DFT results

Task: estimate the RPBE//rev-vdW-DF2 result for the bond-breaking step CO2* → CO* + O* on oxygen-precovered iridium (211), 5.5 O nm⁻² (surface cell area 1.09 nm²) (remark: it binds differently on the clean surface).
Answer: energy of the transition state less that on the clean surface, both relative to the gas 1.04 eV

Q: What does optB88-vdW//rev-vdW-DF2 give for the reaction Ru(dmbd)(CO)3* + O* → Ru(dmbd)(CO)2* + CO2* on Ru(10-15) precovered with 5.9 O per nm² (1.69 nm² cell, dmbd: 2,3-dimethylbutadiene) (remark: the same calculation in rev-vdW-DF2 missed its lab check on clean surfaces' barriers; the layer rearranges into a higher form than its reference, and a lower one may exist; the search may have missed a lower arrangement of the layer; the clean surface was searched harder than the layer; it binds differently on the clean surface; the clean surface's cell may differ in width; the clean surface's value is doubtful)?
A: The energy of the transition state less that on the clean surface, both relative to the gas is 2.04 eV.

Q: What does r²SCAN+rVV10//rev-vdW-DF2 give for the reaction Rh(acac)(cod)* → Rh(acac)* + cod* on Rh(211) precovered with 7.9 O per nm² (1.78 nm² cell, acac: acetylacetonate, cod: 1,5-cyclooctadiene) (remark: the same calculation in rev-vdW-DF2 missed its lab check on clean surfaces' barriers; the surface itself rearranges; the clean surface was searched harder than the layer; DFT didn't follow the whole path; the slab's lower magnetic state isn't used; it binds differently on the clean surface)?
A: The energy of the transition state less that on the clean surface, both relative to the gas is 2.97 eV.

Q: What does RPBE//rev-vdW-DF2 give for the reaction Mo(PhEt)2* → Mo(PhEt)* + PhEt* on Mo(321) precovered with 9.0 NH per nm² (1.67 nm² cell, PhEt: ethylbenzene) (remark: the saddle has no imaginary mode on a rigid slab; the layer rearranges into a higher form than its reference, and a lower one may exist; the search may have missed a lower arrangement of the layer; getting through the layer probably has a higher barrier; it binds differently on the clean surface)?
A: The energy of the transition state less that on the clean surface, both relative to the gas is 5.41 eV.